Computed values

DFT-r2SCAN predicts that huanzalaite (magnesium tungstate) has a hole mass 13° off the ab-plane normal of 2.3 m0, a hole effective mass along the b axis of 4.5 m0 and a m_h* (13° from a) of 4.8 m0.